Compound	Space group	Method	Formation enthalpy [eV per atom]
monoclinic SrAg$_2$GeS$_3$Se	P2$_1$	DFT-PBEsol	-0.73